DFT results

Task: estimate the rev-vdW-DF2 result for Mo(CH2CHCHCH2)3* → Mo(CH2CHCHCH2)2(CH2CHCHCH)* + H* on Mo(110) precovered with 11.4 H/nm² (surface cell area 1.75 nm²) (remark: this method missed its lab check on clean surfaces' barriers; the barrier may be far too high, as the path may not begin at the reactant's lowest pose; the clean surface was searched harder than the layer).
Answer: ΔEa,app (covered − clean), with gas-phase reference states 4.34 eV

Q: What does optB88-vdW//rev-vdW-DF2 give for the dissociation of adsorbed (CH3)2NNH2 into adsorbed CH3N(CH2)NH2 and H on NH-precovered Ru(0001) (9.8 NH per nm²) (surface cell area 1.02 nm²) (remark: the same calculation in rev-vdW-DF2 missed its lab check on clean surfaces' barriers; the layer rearranges into a higher form than its reference, and a lower one may exist; it binds differently on the clean surface)?
A: The ΔEa,app (covered − clean), with gas-phase reference states is 1.56 eV.

Task: estimate the r²SCAN+rVV10//rev-vdW-DF2 result for the reaction CH3OH* → CH2OH* + H* on Rh(211) precovered with 1.7 (MeCp) per nm² (1.78 nm² cell) (remark: the same calculation in rev-vdW-DF2 missed its lab check on clean surfaces' barriers; the layer has a lower arrangement that the search missed; the slab's lower magnetic state isn't used; the clean surface's cell may differ in width).
Answer: ΔEa,app (covered − clean), with gas-phase reference states 0.13 eV